* P adatoms on the Si-terminated (011) surface of MnP-type RhSi (axes b < a < c), surface cell area 1.58 nm²: rev-vdW-DF2 (remark: not checked against measurements; at best metastable in rev-vdW-DF2) average formation energy per adsorbate at a coverage of 16.4 nm⁻², relative to gas-phase PH3 and H2 -0.45 eV
* atomic hydrogen adsorbed as a layer on Mo(110), surface cell area 1.12 nm²: r2SCAN+rVV10//rev-vdW-DF2 average formation energy per adsorbate at a coverage of 0.9 nm⁻², relative to gas-phase H2 -0.81 eV, average formation energy per adsorbate at a coverage of 2.7 nm⁻², relative to gas-phase H2 -0.84 eV, average formation energy per adsorbate at a coverage of 5.3 nm⁻², relative to gas-phase H2 -0.83 eV, average formation energy per adsorbate at a coverage of 8.0 nm⁻², relative to gas-phase H2 -0.85 eV, average formation energy per adsorbate at a coverage of 10.7 nm⁻², relative to gas-phase H2 -0.84 eV, average formation energy per adsorbate at a coverage of 14.3 nm⁻², relative to gas-phase H2 -0.83 eV
* an adlayer of atomic W on Si-terminated tetragonal WSi2(112), 1.24 nm² cell: r2SCAN+rVV10//rev-vdW-DF2 (remark: not checked against measurements; the surface itself rearranges; at best metastable in rev-vdW-DF2; lies above a mixture of thinner and denser layers in rev-vdW-DF2) average formation energy per adsorbate with respect to solid W, 6.4 adsorbates/nm² 1.20 eV
* atomic hydrogen adsorbed as a layer on Cu(111), surface cell area 0.9 nm²: optB88-vdW//rev-vdW-DF2 average formation energy per adsorbate at a coverage of 15.5 nm⁻², relative to gas-phase H2 -0.11 eV, average formation energy per adsorbate at a coverage of 17.7 nm⁻², relative to gas-phase H2 -0.07 eV
* an adlayer of atomic Br on Si-terminated Mo5Si3(110), 1.01 nm² cell: rev-vdW-DF2 (remark: not checked against measurements) average formation energy per adsorbate at a coverage of 8.0 nm⁻², relative to gas-phase Br2 -1.65 eV, average formation energy per adsorbate at a coverage of 9.0 nm⁻², relative to gas-phase Br2 -1.50 eV
* ethylcyclopentadienyl (EtCp) adlayer on Ir(211), surface cell area 1.09 nm²: optB88-vdW//rev-vdW-DF2 (remark: not checked against measurements; a forced packing, past saturation) average formation energy per adsorbate at a coverage of 3.7 nm⁻², relative to gas-phase CH4 and H2 5.40 eV
* an adlayer of N(CH3)2 on Si-terminated C49-TiSi2(021) (axes a < c < b), 1.36 nm² cell: optB88-vdW//rev-vdW-DF2 (remark: not checked against measurements) average formation energy per adsorbate at a coverage of 5.2 nm⁻², relative to gas-phase CH4, NH3 and H2 1.24 eV, average formation energy per adsorbate at a coverage of 5.9 nm⁻², relative to gas-phase CH4, NH3 and H2 1.48 eV
* adsorbed NH2 on the Al/Rh-terminated (110) surface of RhAl, surface cell area 1.01 nm²: optB88-vdW//rev-vdW-DF2 (remark: not checked against measurements) average formation energy per adsorbate at a coverage of 1.0 nm⁻², relative to gas-phase NH3 and H2 -0.55 eV, average formation energy per adsorbate at a coverage of 4.0 nm⁻², relative to gas-phase NH3 and H2 -0.52 eV, average formation energy per adsorbate at a coverage of 5.9 nm⁻², relative to gas-phase NH3 and H2 -0.50 eV, average formation energy per adsorbate at a coverage of 7.9 nm⁻², relative to gas-phase NH3 and H2 -0.47 eV, average formation energy per adsorbate at a coverage of 8.9 nm⁻², relative to gas-phase NH3 and H2 -0.34 eV, average formation energy per adsorbate at a coverage of 9.9 nm⁻², relative to gas-phase NH3 and H2 -0.24 eV
* an adlayer of HCOO on Ni(111), 0.85 nm² cell: RPBE//rev-vdW-DF2 (remark: not checked against measurements) average formation energy per adsorbate at a coverage of 8.3 nm⁻², relative to gas-phase H2O, CH4 and H2 2.49 eV, average formation energy per adsorbate at a coverage of 9.4 nm⁻², relative to gas-phase H2O, CH4 and H2 2.74 eV
* PtSi(011) (Si termination, axes b < a < c) with a CHC adlayer, surface cell area 1.58 nm²: r2SCAN+rVV10//rev-vdW-DF2 (remark: not checked against measurements; the surface itself rearranges) average formation energy per adsorbate at a coverage of 7.6 nm⁻², relative to gas-phase CH4 and H2 4.16 eV, average formation energy per adsorbate at a coverage of 10.1 nm⁻², relative to gas-phase CH4 and H2 4.39 eV, average formation energy per adsorbate at a coverage of 10.8 nm⁻², relative to gas-phase CH4 and H2 4.43 eV
* adlayer of TiCp on Al-terminated γ-TiAl(110), surface cell area 1.37 nm²: RPBE//rev-vdW-DF2 (remark: not checked against measurements; at best metastable in rev-vdW-DF2) mean reaction energy per adsorbate for forming the adlayer from Ti(s), CH4(g) and H2(g), at 5.1 nm⁻² 6.61 eV
* atomic F adlayer on Al-terminated Al3Ti(110), surface cell area 1.4 nm²: rev-vdW-DF2 (remark: not checked against measurements; the surface itself rearranges; lies above a mixture of thinner and denser layers in rev-vdW-DF2) average formation energy per adsorbate at a coverage of 6.4 nm⁻², relative to gas-phase F2 -4.36 eV, average formation energy per adsorbate at a coverage of 8.6 nm⁻², relative to gas-phase F2 -4.37 eV, average formation energy per adsorbate at a coverage of 10.7 nm⁻², relative to gas-phase F2 -4.40 eV